Computed values

According to GAM, Ba4ZnAg2Al in Pmm2 has a density of states N(E) averaged over approximately EF ± 0.4 eV of 0.976 states/eV per atom. According to HSE, a Ge atom occupying a Si lattice site (GeSi) (next to 3 Co, 5 Hf and 1 Si) in hafnium cobalt silicide (Hf3CoSi3) in C2/m (sublattice concentration 1/18) has a density of states N(E) averaged over approximately EF ± 0.4 eV of 0.350 states/eV per atom. According to r²SCAN, Ta (elemental tantalum) in Fd-3m has a density of states N(E) averaged over approximately EF ± 0.4 eV of 1.087 states/eV per atom. At the r²SCAN+rVV10 level, a neutral missing Ni atom (VNi) in strontium nickel silicide (SrNi2Si2) in I4/mmm (simulation box of 25 atoms) shows a density of states N(E) averaged over approximately EF ± 0.4 eV of 0.542 states/eV per atom. According to HSE, a neutral Si vacancy (4-fold site) in Ba2MgAu4Si3 in P-4m2 (40-atom cell) has a density of states N(E) averaged over approximately EF ± 0.4 eV of 0.364 states/eV per atom. According to GGA-PBEsol, an Y atom occupying a Zr lattice site (YZr) (11-fold site) in zirconium bismuth arsenide (Zr6Bi2As) in P31m (sublattice concentration 1/18) has a density of states N(E) averaged over approximately EF ± 0.4 eV of 0.802 states/eV per atom. At the GGA-PBEsol level, a Ga atom occupying an Al lattice site (GaAl) (13-fold site) in intermetallic Co3CuAl4 in P4/mmm (sublattice concentration 1/16) shows a density of states N(E) averaged over approximately EF ± 0.4 eV of 0.425 states/eV per atom. At the r²SCAN level, an Ir atom occupying a Ru lattice site (IrRu) in barium strontium ruthenium oxide (Ba3SrRu2O9) in P-3m1 (sublattice concentration 1/6) (remark: doubtful) shows a density of states N(E) averaged over approximately EF ± 0.4 eV of 0.155 states/eV per atom, a near-EF spin polarization of 0.50 %, a total spin moment ms of the cell of 12.93 μ_B and a largest local magnetic moment (spin contribution) of 1.976 μ_B. At the GGA-PBEsol level, a neutral Nb-on-Zr antisite (site 1 of 3) in Zr3Nb3C2N4 in P4mm (48-atom cell) shows a density of states N(E) averaged over approximately EF ± 0.4 eV of 0.371 states/eV per atom. At the SG4 level, Cl substituting for Te (site 1 of 2) in Sc8SiAs3Te4 in R-3m (1 in 8) shows a density of states N(E) averaged over approximately EF ± 0.4 eV of 0.438 states/eV per atom. At the r²SCAN level, Hf2ZrNb2S10 in P3m1 shows a density of states N(E) averaged over approximately EF ± 0.4 eV of 0.304 states/eV per atom. At the r²SCAN+D3(BJ)-ATM level, zirconium nitride (Zr6N5) in C2/m shows a density of states N(E) averaged over approximately EF ± 0.4 eV of 0.362 states/eV per atom.